Within TASK, (V_N + H) near the interface of polar-oriented Al₀.₂₅Ga₀.₇₅N with overlying Si₃N₄ (a-Si₃N₄/Al₀.₂₅Ga₀.₇₅N(0001̄) N-face, interface 2, 1.4 Å into the a-Si₃N₄) (remark: one site in one model; the passivant doesn't stay bonded at the defect; its depth differs with its charge; the same calculation in HSE06 missed its lab check) is found to have a transition level above valence band of Al0.25Ga0.75N (+2/0) of 2.42 eV.